DFT results

formula	symmetry	case	functional	remark	result
monoclinic (P21/c) HfO2 with Sc on 3.12% of the cation sites and F on 1.56% of the anion sites	-	stress-free, one quasi-random Hf31ScO63F cell	DFT (PBEsol)	not checked against measurements	pseudocubic lattice parameter, shortest axis 5.100 Å; second-longest pseudocubic lattice parameter 5.172 Å; largest of the three pseudocubic cell lengths 5.273 Å
amorphous-phase SiO2	-	reaction Si-O + NH3 → Si-NH2 + H-O of one molecule with one Si-O bond, one site chosen for a low-lying TS, d(Si–O) = 1.63 Å, ∠Si–O–Si = 143°, 4 O on the attacked Si, 2 Si on the leaving O	r2SCAN+rVV10	a learned potential made the glass	calculated band gap Eg at Γ of the pristine host (no molecule present) 6.23 eV; calculated Eg(Γ) of the cell in the reactant complex 5.58 eV; calculated Eg(Γ) at the transition state 5.09 eV; calculated Γ-point band gap of the product supercell 5.45 eV
C11b molybdenum disilicide	-	point defect V_Mo	r2SCAN meta-GGA	not checked against measurements	relaxation volume ΔV_rel -3.1 Å³; slope of the defect formation energy versus biaxial strain in the (001) plane (tensile positive) 103 meV/%; strain derivative of the defect formation energy under uniaxial tension along [100] 39 meV/%
TiSi	Pnma	Ti vacancy	PBEsol + transition-state theory with r2SCAN vibrations	the same calculation in r2SCAN missed its lab check on diffusion in compounds	log₁₀ of the defect's own diffusivity parallel to a (cm²/s, not multiplied by defect concentration) at 300 °C -31.5
hydroxylated monoclinic ZrO2(-111) facet bearing 4.5 bridging OH groups per square nanometer	-	reaction O-H* + MoCl5 → O-MoCl4* + HCl at a full inhibitor layer of aniline (bound by aniline + OH* → C6H6N* + H2O; 2.3 per nm²), less one molecule per cell,, cell footprint 1.33 nm²	r2SCAN+rVV10	its electronic state is in doubt	dTS(H–Cl), reacting atoms 2.38 Å; dTS(Mo–O), reacting atoms 2.00 Å; dTS(O–H), reacting atoms 0.98 Å; dTS(Mo–Cl), reacting atoms 2.73 Å
OH-terminated amorphous InGaZnO4 (6.9 OH nm⁻²)	-	surface O atom (bonded to Zn and Ga, and to Si of the adsorbate; 0.5 Å below the adsorbate-free surface's top heavy atom) beside reacted SiH2Cl2 (split into ClH2Si (on O) and Cl (on Ga)), at a coverage of 0.86/nm²	r2SCAN on r2SCAN+rVV10 geometries	one small patch, and a learned potential made the glass; the surface is metastable, as it has a lower form; other products may be lower	Bader atomic charge q(O) in the electronic ground state -1.47 e; Q_Bader of O (final state, incl. core-hole charge) -0.88 e
a-InGaZnO (In:Ga:Zn = 1:3:6)	-	Ga atom (bonded to 4 O; to 5 O without the defect; 2.27 Å from the defect) at an O vacancy (charge +2; the missing O was bonded to 2 In, 1 Ga and 1 Zn; nearest metals In at 2.0 Å, Zn at 2.2 Å, Ga at 2.3 Å, In at 2.7 Å and Zn at 3.3 Å)	r2SCAN meta-GGA	not checked against measurements; a learned potential made the glass; includes a lasting rearrangement of the glass; without the cell's charged background, about 0.2 eV higher per unit of positive charge; with the core hole its sign may differ	Ga 1s XPS binding energy shift (initial-state approximation) referenced to the mean of all Ga sites in the defect-free film -0.15 eV; initial-state contribution to the Ga 1s binding energy shift, referenced to the same atom with no defect present 0.27 eV
a-InGaZnO (In:Ga:Zn = 4:1:1)	-	In atom (bonded to 6 O at 2.15 to 2.27 Å), defect-free quenched configuration #3	r2SCAN with semicore states	such values missed their lab check, which had only other elements; a learned potential made the glass	¹¹⁵In nuclear quadrupole coupling constant (C_Q) 185 MHz
gaseous Pt(OH)2⁺	-	doublet, cation of: dihydroxoplatinum	PBE0-D3(BJ)//ωB97X-D3(BJ)	a ground state's spin is unsure	ΔE_elec (quartet − doublet) 0.03 eV
oxygen vacancy in an O-rich W(110)/a-Al2O3/W(110) stack (6.2 additional O per nm²)	-	N = 8.8×10¹³ cm⁻², a-Al2O3 site coordinated to 4 Al, 5.4 Å from the electrode's outermost plane at interface 1	HSE06 hybrid DFT	one site in one model	equilibrium defect charge state at the electrode's Fermi level 2 e; shortest distance across the vacancy, Al-Al 3.16 Å
gas-phase reaction SiCl3(CH2CH2CH3) + Si(OCH3)(OSiH3)3 → SiCl2(OCH3)(CH2CH2CH3) + SiCl(OSiH3)3	-	second reactant: a molecular model of a methoxy group; surface modeled: silica	transition-state theory with Eckart tunneling on PW6B95-D3(BJ)//ωB97X-D3(BJ)	not checked against measurements; part of the path wasn't followed, so the barrier may be higher	log10 k at 100 °C (high-pressure limit, k in cm³ molecule⁻¹ s⁻¹) -31.2; log10 k at 200 °C (high-pressure limit, k in cm³ molecule⁻¹ s⁻¹) -28.5; log10 k at 300 °C (high-pressure limit, k in cm³ molecule⁻¹ s⁻¹) -26.6; log10 k at 400 °C (high-pressure limit, k in cm³ molecule⁻¹ s⁻¹) -25.3
Si (silicon)	-	Bi_Si–Cl_i complex, 0 charge state, slightly distorted from Cs to C1 symmetry	r2SCAN meta-GGA	may depend on the cell's size and k-points	bond length r(Cl–Si) in the defect centre 2.089 Å; total spin magnetic moment 0 Bohr magnetons
nitrided SiO2 on the 4H-SiC{0001} faces	-	Si atom (bonded to 3 C at 1.89 to 1.90 Å and 1 Si at 2.45 Å; 1.5 Å from the defect's centre; 0.7 Å into the 4H-SiC from the interface at the Si face (0001) of 4H-SiC) at an O vacancy (charge 0; 0.9 Å into the amorphous SiO2 from the interface at the Si face (0001) of 4H-SiC) in a stack	HSE06 hybrid DFT	one small model of the interface	IAO partial charge on Si in the ground state 0.70 e
V_O + N near the interface of a-Al2O3 on a-InGaZnO4	-	1.6 Å deep in a-InGaZnO4, measured from interface 2	HSE06 hybrid DFT	one site in one model; this method missed its lab check	one third of the trace of the 14N hyperfine tensor A, atom with the most spin, charge state +4 10.3 MHz
β-Si3N4(0001) with 6.0 NH2 and 6.0 NH per nm²	-	reaction N-SiH2(NEt2)* + NH3 → N-SiH2(NH2)* + HNEt2 (co-reactant's ligand exchange; following N-H* + SiH2(NEt2)2 → N-SiH2(NEt2)* + HNEt2; the grafted Si is bonded to one NH of the surface), 1.50 nm² cell	rev-vdW-DF2//r2SCAN+rVV10	r2SCAN+rVV10 missed its lab check on barriers	activation barrier from the adsorbed state 1.31 eV; ΔETS with reactants at infinite separation as reference 1.06 eV; activation energy of the reverse reaction starting from the adsorbed products 1.26 eV; Ea,overall incl. desorption (largest energy increase from any state to a later one) 1.31 eV
surface dissociation of HI* to H* + I* on Ru(0001) precovered by iodine (5.9 atoms nm⁻²)	-	1.02 nm² of surface per periodic cell	RPBE//rev-vdW-DF2	any barrier to entering the layer is left out; the saddle is mainly another motion than the bond's breaking	apparent activation barrier, referenced to the gas-phase reactant 0.38 eV